First-principles data

According to r2SCAN+rVV10 with HSE06 band edges, Sb vacancy in InAl3Sb4 (P-43m) (remark: further charges may be stable) has a (+/−) defect level above the top of the valence band of 0.57 eV, a (+/−) defect level below the bottom of the conduction band of 0.94 eV, a (−/2−) defect level above the top of the valence band of 1.34 eV, a (−/2−) defect level below the bottom of the conduction band of 0.16 eV, a (2−/3−) defect level above the top of the valence band of 1.36 eV and a (2−/3−) defect level below the bottom of the conduction band of 0.14 eV. According to HSE06 hybrid DFT, a pair made of aluminum replacing silicon and aluminum replacing silicon in HfSiO₄ (No. 141) (remark: the host may rearrange around Al_Si–Al_Si(+1)) has a (+/0) defect level above the top of the valence band of 0.44 eV and a (+/0) defect level below the bottom of the conduction band of 6.81 eV. At the r2SCAN+rVV10 with HSE06 band edges level, a cadmium vacancy defect in ordered Hg₀.₂₅Cd₀.₇₅Te (No. 215) (remark: further charges may be stable) shows a (0/2−) defect level above the top of the valence band of 0.36 eV and a (0/2−) defect level below the bottom of the conduction band of 0.77 eV. At the r2SCAN with HSE06 band edges level, a sulfur vacancy defect in ordered Cd₀.₅Zn₀.₅S (No. 26) (site 2a at 0 0.18 0.39) (remark: further charges may be stable) shows a (2+/0) defect level above the top of the valence band of 1.26 eV and a (2+/0) defect level below the bottom of the conduction band of 1.36 eV. According to r2SCAN+rVV10 with HSE06 band edges, fluorine replacing tellurium in ordered CdTe₀.₂₅Se₀.₇₅ (No. 25) (remark: further charges may be stable) has a (+/−) defect level above the top of the valence band of 1.25 eV and a (+/−) defect level below the bottom of the conduction band of 0.03 eV. At the r2SCAN+rVV10 with HSE06 band edges level, fluorine replacing sulfur in α-La₂S₃ (site 4c at 0.01 0.25 0.39) shows a (+/0) defect level above the top of the valence band of 1.71 eV and a (+/0) defect level below the bottom of the conduction band of 0.02 eV. At the DD-RSH-CAM level, the hydrogen interstitial in ordered BeTe₀.₅S₀.₅ (No. 122) shows a (+/−) defect level above the top of the valence band of 1.50 eV and a (+/−) defect level below the bottom of the conduction band of 1.83 eV. According to HSE06 hybrid DFT, lead replacing bismuth in BiMgVO₅ (No. 14) (remark: further charges may be stable) has a (+/−) defect level above the top of the valence band of 1.22 eV and a (+/−) defect level below the bottom of the conduction band of 3.18 eV. According to HSE06 hybrid DFT, a pair made of oxygen replacing arsenic and oxygen replacing arsenic in zinc-blende GaAs (No. 216) (remark: the host may rearrange around O_As–O_As(0)) has a (2+/0) defect level above the top of the valence band of 0.26 eV and a (2+/0) defect level below the bottom of the conduction band of 1.08 eV. According to HSE06 hybrid DFT, Li on Zn's site in CdZn3S4 (P-43m) (remark: further charges may be stable) has a (+/−) defect level above the top of the valence band of 0.18 eV and a (+/−) defect level below the bottom of the conduction band of 2.76 eV. According to r2SCAN with HSE06 band edges, O vacancy in Ag2Zr(SeO3)2F2 (Cmce) (site 16g at 0.18 0.07 0.49) (remark: further charges may be stable) has a (2+/+) defect level above the top of the valence band of 0.80 eV, a (2+/+) defect level below the bottom of the conduction band of 2.95 eV, a (+/0) defect level above the top of the valence band of 1.68 eV and a (+/0) defect level below the bottom of the conduction band of 2.08 eV. At the HSE06 hybrid DFT level, a tellurium interstitial in skippenite (Bi₂TeSe₂) (remark: further charges may be stable) shows a (4+/0) defect level above the top of the valence band of 0.64 eV and a (4+/0) defect level below the bottom of the conduction band of 0.55 eV.